Calculations on a neutral Al-on-Zr antisite in C14 Al2Zr (Al-rich limit, 36-atom supercell) with SCAN (remark: doubtful: it includes the strain energy of another functional's geometry) yield an E_form of 0.45 eV.
Calculations on a neutral Ni-on-S antisite (site 2 of 2) in NiPS3 (C2/m) (30-atom cell, μi = μi(pure element)) with r²SCAN+rVV10 yield an E_form of 1.99 eV.
Calculations on a neutral In monovacancy in CuPt-ordered GaInSb2 (R3m) (28-atom cell, μi = μi(pure element)) with PET-OMat-S (machine-learned potential) yield an E_form of 1.83 eV.
With PBE+D3, we obtain for a neutral H interstitial in fluorite-type SrCl2 (Fm-3m) (24-atom cell, Sr-rich) an E_form of 1.94 eV.
With SevenNet-l3i5+D3(BJ) (machine-learned potential), we obtain for a neutral H monovacancy in H2Mg2O3 (P-3m1) (28-atom cell, μi = μi(pure element)) an E_form of 2.82 eV.
With DFT-PBE, we obtain for a neutral Se monovacancy (site 3 of 3) in Cu2SSe (P3m1) (36-atom cell, μi = μi(pure element)) an E_form of 2.11 eV.
With DFT (r2SCAN), we obtain for a neutral Si monovacancy (next to 1 Si and 3 Sn) in Si2Sn (Cm) (Sn-rich limit, 30-atom supercell) (remark: doubtful: it includes the strain energy of another functional's geometry) an E_form of 2.54 eV.
Calculations on a neutral Si-on-Co antisite (site 2 of 2) in Co3NiSi8 (I4/mmm) (24-atom cell, μi = μi(pure element)) with DFT-PBE yield an E_form of 3.03 eV.